DFT results

Q: What does rev-vdW-DF2 on r2SCAN+rVV10 geometries give for the reaction Si-CH3 + H2 → Si-H + CH4 of one molecule with one Si-CH3 bond in low-k organosilicate glass (SiCOH) with a 2:3 CH3:Si ratio (Si27C18O45H54 supercell) (a single 1.84 Å bond, picked for its low TS energy, between the attacked Si (bound to 3 O, 1 C) and the leaving C (bound to 3 H, 1 Si, angles to the bond 110°, 111°, 112°)) (remark: the same calculation in r2SCAN+rVV10 missed its lab check on reaction energies; the glass is a bond-switching model)?
A: The reaction energy (from the free gas and the empty glass, with the by-product removed to the gas, negative if favourable) is 0.06 eV.

Task: estimate the r2SCAN meta-GGA result for the O_N-O_N complex in beta-Si3N4 (charge 0, C1 symmetry, atom: the defect's O with the longer distance to its nearest Si, with 2 Si as neighbours) (remark: the structure may be metastable in r2SCAN).
Answer: on-site force constant (stiffest axis, with all other atoms held) 50.2 eV/Å², on-site force constant (middle axis, with all other atoms held) 14.7 eV/Å² and on-site force constant (softest axis, with all other atoms held) 5.57 eV/Å²

Task: estimate the RPBE + dilute-defect thermodynamics result for an Al_Zr center in Al3Zr4 in P6/mmm, hexagonal (Zr site, Wyckoff position 2d) (remark: not checked against measurements).
Answer: effective formation energy at low temperature (stoichiometric crystal) 1.39 eV

Q: What does HSE06 on r2SCAN geometries give for the Si vacancy at the C core of the Frank partial of vacancy type in SiC in P6_3mc, hexagonal (4H polytype, b = 1/4[0001], ξ along ⟨11-20⟩, faulted (0001) plane, lowest-energy core among those searched, 12.3 Å line length per defect) (remark: the same calculation in r2SCAN missed its lab check in Si; a neighbour fills the vacancy at the core or in the bulk)?
A: The binding energy to the dislocation (positive if they attract, Fermi level 0.74 eV above the valence band) is 2.80 eV and the binding energy to the dislocation (positive if they attract, Fermi level 2.27 eV above the valence band) is 3.96 eV.

Q: What does r2SCAN+rVV10 give for a short-circuited Mo(110)/Hf0.5Zr0.5O2(001)/Mo(110) capacitor with a polar Pca2_1 film (8 cation planes thick, ordered alloy, bcc Mo strained to fit the film, abrupt single-domain model, polarization counted from cubic fluorite, with 1 O removed for each outermost cation at its top interface, polarized away from the top interface, planes counted from the interface that the polarization points away from) (remark: not checked against measurements)?
A: The density of states at the Fermi level in cation plane 7 is 0.0077 per eV per cation and the density of states at the Fermi level in cation plane 8 is 0.15 per eV per cation.

Q: What does PBEsol on r2SCAN geometries give for a vacancy of Nb in amorphous Ni60Nb40 (mean over sites) (remark: not checked against measurements; a learned potential made the glass; only 2 sites gave a value; sites were chosen for an easy hop of the host's atom)?
A: The formation energy (against bulk Nb) is 2.59 eV.

Q: What does optB88-vdW//rev-vdW-DF2 give for NH2NH adsorbed on Mo(110) precovered with 12.5 NH per nm² (1.12 nm² cell) (remark: the same calculation in rev-vdW-DF2 missed its lab check on clean surfaces)?
A: The formation energy (against NH3(g) and H2(g)) is 1.00 eV and the change in adsorption energy from the clean surface (positive if weaker) is 1.40 eV.

Q: What does PBE0-D3(BJ)//ωB97X-D3(BJ) give for the gas-phase dissociative electron attachment e⁻ + Se(SiMe3)F → Se(SiMe3)⁻ + F (remark: not checked against measurements)?
A: The thermochemical threshold energy at 0 K is 0.87 eV.

Task: estimate the RPBE on rescaled r2SCAN geometries result for carbon trapped by the aluminum vacancy in ScAl3 in Pm-3m, cubic (C adjacent to 3 Al and 2 Sc, including the cost of creating the vacancy, diamond as C source, elemental reservoir for the removed Al) (remark: not checked against measurements).
Answer: solution energy (without zero-point energy) 2.21 eV

Task: estimate the r2SCAN-D4//ωB97X-D3(BJ) result for the gas-phase dissociative ionization e⁻ + GeMe(NH2)2 → GeMe(NH2)⁺ + NH2 + 2 e⁻ (remark: not checked against measurements).
Answer: thermochemical threshold energy at 0 K 9.96 eV

Task: estimate the LAK on r2SCAN geometries result for a Ga atom (bonded to 4 O; 3.01 Å from the defect) at interstitial H (charge +1; as a hydroxyl; nearest metals In at 2.6 Å, In at 2.7 Å, In at 2.8 Å, Ga at 3.0 Å and In at 3.2 Å) in amorphous oxide with a metal composition of In:Ga:Zn = 10:1:1 (remark: such values missed their lab check; a learned potential made the glass).
Answer: quadrupole coupling C_Q of ⁷¹Ga 15.8 MHz

Task: estimate the harmonic transition-state theory on RPBE//rev-vdW-DF2 result for conversion of the ring substituent C(CH3)2 to C(CH2)(CH3) in adsorbed cyclo[C(C(CH3)2)CHCHC(CH3)CHCH] by O*, with formation of OH*, on Ru(10-11).
Answer: log10 of the forward rate constant in s⁻¹ (200 °C, per site at unit coverages) -0.8, log10 of the forward rate constant in s⁻¹ (300 °C, per site at unit coverages) 1.5, log10 of the forward rate constant in s⁻¹ (400 °C, per site at unit coverages) 3.2 and log10 of the backward rate constant in s⁻¹ (300 °C, per site at unit coverages) 2.4

Q: What does HSE06 ΔSCF on r2SCAN+rVV10 geometries give for a surface Ti atom (bonded to 5 O; 0.1 Å below the surface's top heavy atom; one of 8 alike) of bare tetragonal SrTiO3(001), TiO2-ended (remark: its lab check passed, but had no case like this; the real surface's full reconstruction is left out; less sure for a transition metal in a compound)?
A: The core-level Ti 2p3/2 binding-energy shift (relative to the substrate's own line) is -0.31 eV.

Task: estimate the ωB97X-D3(BJ) result for the gas-phase reaction SiCl3(CH2CH2CH3) + Si(O)(OSiH3)3 → SiCl3(CH2CH2CH2) + Si(OH)(OSiH3)3 (second reactant: a molecular model of a non-bridging oxygen, which is an Si-O radical; surface modeled: silica).
Answer: activation entropy at 298 K and 1 bar (from separated reactants, doublet path) -227.3 J/(mol K) and zero-point contribution to the activation enthalpy (from separated reactants, doublet path) -3.1 kJ/mol

Q: What does rev-vdW-DF2 give for single Ni atom on freestanding pristine monolayer 1H-TaS2 (remark: the same calculation in r2SCAN+rVV10 missed its lab check)?
A: The binding energy (at its deepest site, against the free atom, positive if bound) is 4.31 eV, the energy relative to the free atom (at the transition state for passing through) is -1.65 eV, the energy relative to bulk Ni (at its deepest site) is 0.57 eV and the energy relative to bulk Ni (at the transition state for passing through) is 3.23 eV.

Q: What does scalar-relativistic r2SCAN give for a pair of neutral Se and Sn atoms in vacuum (lowest state found, E_int/Vnn, with Vnn the nuclear repulsion energy) (remark: not checked against measurements)?
A: The screening function (0.7 Å apart) is 0.0239, the screening function (0.8 Å apart) is 0.0167, the screening function (0.9 Å apart) is 0.0114, the screening function (1 Å apart) is 0.00785, the screening function (1.1 Å apart) is 0.00546 and the screening function (1.2 Å apart) is 0.00383.

Task: estimate the HSE06 hybrid DFT result for H_i point defect near the interface of a-ZrO2 on a-Al2O3 (depth of 2.7 Å in amorphous Al2O3 from interface 1, 1 O neighbor(s) in charge state +1, 1 Al neighbor(s) in charge state -1) (remark: one site in one model; one charge is only metastable; this method missed its lab check; includes rebonding).
Answer: vertical level above valence band of amorphous ZrO2 (charge 0 to +1) 0.11 eV, relaxation energy after the vertical transition (charge 0 to +1) 5.77 eV and mass-weighted displacement ΔQ between the charge states (+1/0) 5.7 amu^½ Å

Q: What does ωB97M-V/SMD//B3LYP-D4 give for Si nitride Si-N scission by HCl (SiF3-NHSiH3 cluster, aqueous phase) (microsolvated by 3 additional H2O, c(preassociated etchant) = 1 mol/L, associative path) (remark: this method missed its lab check)?
A: The Gibbs energy of the product complex relative to the separated reactants (25 °C) is -25.3 kJ/mol.

Q: What does HSE06 ΔSCF on r2SCAN+rVV10 geometries give for an F atom (bonded to Cl; F-Cl 1.61 Å) of gaseous chlorine trifluoride (ClF3) (isolated-molecule calculation)?
A: The core-level F 1s binding energy (from the vacuum level, calibrated to one measured line) is 694.87 eV and the core-level F 1s binding-energy shift (relative to F bonded to H in gaseous HF) is 0.56 eV.

Q: What does ωB97M-V//ωB97X-D3(BJ) give for gaseous CH3CH2CO2 (remark: not checked against measurements)?
A: The adiabatic electron affinity is 3.27 eV.

Task: estimate the transition-state theory on RPBE with PBEsol's prefactor result for a lone Rh adatom at a B-type step edge on the Rh(111) surface (remark: the same calculation in r2SCAN+rVV10 missed its lab check on barriers; the prefactor is assumed, and may be tenfold off).
Answer: rate per path of descending the step by exchange (25 °C) 1.6e+07 s⁻¹, rate per path of descending the step by exchange (100 °C) 1.7e+08 s⁻¹, rate per path of descending the step by exchange (250 °C) 2.6e+09 s⁻¹ and rate per path of descending the step by exchange (400 °C) 1.1e+10 s⁻¹

Q: What does DFT (PBEsol) give for C14 Ru2Sc (at the r2SCAN equilibrium geometry)?
A: The product ρλ of resistivity and mean free path (constant mean free path, along a) is 13.4 ×10⁻¹⁶ Ω m², the product ρλ of resistivity and mean free path (constant mean free path, along c) is 6.56 ×10⁻¹⁶ Ω m² and the product ρλ of resistivity and mean free path (constant mean free path, from the conductivity's mean over directions) is 9.93 ×10⁻¹⁶ Ω m².

Task: estimate the a collision-limit estimate on PBE0-D3(BJ) result for the gas-phase reaction TiF3(OH) → TiF2(OH) + F (remark: not checked against measurements).
Answer: log10 of an upper bound on the high-pressure rate constant in s⁻¹ (200 °C) -42.8, log10 of an upper bound on the high-pressure rate constant in s⁻¹ (300 °C) -32.3 and log10 of an upper bound on the high-pressure rate constant in s⁻¹ (400 °C) -25.0

Q: What does PBEsol on r2SCAN+rVV10 geometries give for an unsupported 5-cation-layer Hf0.5Zr0.5O2 (-111) slab cleaved from the monoclinic P21/c phase (ordered in alternate Hf and Zr planes, surface peroxide formed by adding 4 O per face to a 44 Å² cell) (remark: not checked against measurements)?
A: The surface energy (mean of both faces, relative to the crystal and free O2 at 0 K) is 1.86 J/m2, the energy relative to the bulk monoclinic (P21/c) phase and free O2 at 0 K is 509.6 meV per cation, the energy change from the bare film (per O added as a peroxide, taking up O2, negative if favorable) is 0.501 eV and the magnitude of the difference between its faces' vacuum levels is 0.02 eV.